DFT results

[DD-RSH-CAM] 2H-cuprous aluminate (space group No. 194): calculated lowest direct bandgap = 5.076 eV
[GGA-PBEsol] NaAgIn2S2Te2 (space group C2): calculated lowest direct bandgap = 0.774 eV
[r²SCAN] ordered Sn0.25Si0.25Ge0.5 (space group No. 115), -2.25% equibiaxial strain in (001), other strain components zero: calculated lowest direct bandgap = 0.580 eV
[mBEEF] Al2GaN4Sc (space group No. 25): calculated lowest direct bandgap = 3.218 eV